Calculated properties

[r2SCAN+U] SrCoGe2O6 (space group C2/m): average volume per atom = 13.0 Å³/atom
[r2SCAN+U] BiMnTaO6 (space group #149): average volume per atom = 12.6 Å³/atom
[r2SCAN] Co8Ge (space group #139): average volume per atom = 11.1 Å³/atom
[r2SCAN] PbSiN2 (space group #33): average volume per atom = 13.5 Å³/atom